r2SCAN+rVV10 gives K2NiF4 in I4/mmm a formation energy of -2.77 eV per atom.